DFT results

## Si(100)-(2×1) with two Cl per dimer, one on each dimer atom, reaction SnCl4 → SnCl3* + Cl* (opening one of the surface's Si-Si bonds), surface cell area 1.18 nm²
rev-vdW-DF2//r2SCAN+rVV10 results
remark: r2SCAN+rVV10 missed its lab check on barriers; a lower path may exist; its electronic state is in doubt
activation barrier from the adsorbed state: 2.05 eV
saddle-point energy relative to the isolated reactants: 1.76 eV

## α-cristobalite SiO2(101) surface with 4.9 single silanols/nm², etch step (*O)3SiBr + H2O(g) → (*O)2SiBr(OH) + *OH (H2O breaking the Si-O back bond), cell area 1.63 nm²
RPBE//r2SCAN+rVV10 results
remark: r2SCAN+rVV10 missed its lab check on barriers; a lower path may exist
activation energy from the adsorbed state: 2.05 eV
ΔETS vs. isolated reactants: 1.75 eV
reverse barrier: 0.00 eV